Simulation summary

Compound; Case; Method; Remark; Result
bare TiN(100); "reaction MoO2Cl2 → MoO2Cl* + Cl* at a full inhibitor layer of 2,2,6,6-tetramethyl-3,5-heptanedione (enol) (bound by Hthd → C11H19O2* + ½ H2; 1.7 per nm²), 1.78 nm² cell"; r²SCAN+rVV10; "not checked against measurements; its electronic state is in doubt; the top may be a constrained point on the way into the layer"; "energy of the transition state with respect to the separated reactants -1.32 eV; transition-state destabilization by the inhibitor (positive if raised), inhibited minus uninhibited surface at their respective best sites 2.63 eV"
bare Ru(10-10) slab; "bis(ethylcyclopentadienyl)ruthenium adsorbed on a full inhibitor layer of (dimethylamino)trimethylsilane (bound by SiMe3(NMe2) → SiC5H14N* + ½ H2; 2.2 per nm²), 0.92 nm² periodic slab model"; optB88-vdW//r²SCAN+rVV10; "not checked against measurements; its electronic state is in doubt; r2SCAN+rVV10's magnetism here may be an artefact"; molecular adsorption energy (negative if bound) -1.34 eV
methylated amorphous SiO2 with 2.8 Si-CH3/nm² and 1.4 OH/nm² (model of SiOCH); dicobalt hexacarbonyl tert-butylacetylene adsorbed, 1.45 nm² supercell, gas pressure 10 Pa; transition-state theory on HSE06-D3(BJ)//r²SCAN+rVV10; "not checked against measurements; one patch of a glass that a learned potential made; the slab may have a lower form"; log10(equilibrium coverage) of the molecularly adsorbed species at 250 °C, as a fraction of sites and with reactions neglected -7.3
bare Cu(111) slab; "reaction [C6H6N]* + NiCp2 → C5H5* + [C6H6N]Ni(C5H5) (NiCp2 = bis(cyclopentadienyl)nickel) at a full inhibitor layer of aniline (bound by aniline → C6H6N* + ½ H2; 5.4 per nm²), less one molecule per cell,, 1.48 nm² periodic slab model"; rev-vdW-DF2//r²SCAN+rVV10; not checked against measurements; reaction energy from the separated reactants to the separated products 1.10 eV
amorphous HfO2 with 6.7 OH per nm²; "reaction Hf(NEtMe)4 → HfC12H32N4(H)* (in which the surface's O-H bond parts, with what it took from the surface in brackets; Hf(NEtMe)4 = tetrakis(ethylmethylamido)hafnium), 1.19 nm² cell"; optB88-vdW//r²SCAN+rVV10; "r2SCAN+rVV10 missed its lab check on barriers; crowded by its periodic images; includes a rearrangement of the surface; one patch of a glass that a learned potential made"; ETS − EIS, with the adsorbed state as initial state (IS) 0.50 eV
(110) face of tungsten with a half monolayer of atomic oxygen adsorbed in threefold hollow positions (2×1 periodicity); "reaction Hf(NMe2)4 → Hf(NMe2)3* + NMe2* (Hf(NMe2)4 = tetrakis(dimethylamido)hafnium) at a full inhibitor layer of butanethiol (bound by BuSH → C4H9S* + ½ H2; 5.3 per nm²), less one molecule per cell,, 1.70 nm² supercell, gas pressure 10 Pa"; transition-state theory on r²SCAN+rVV10; "not checked against measurements; from a constrained structure, not a true saddle; the final products' energy is unknown; the reference layer relaxed to a lower form; with estimated vibrations"; "common logarithm of the net per-site reaction rate in s⁻¹ at 150 °C, competition from other reactions ignored -35.0; common logarithm of the net per-site reaction rate in s⁻¹ at 250 °C, competition from other reactions ignored -29.7; common logarithm of the net per-site reaction rate in s⁻¹ at 350 °C, competition from other reactions ignored -26.0"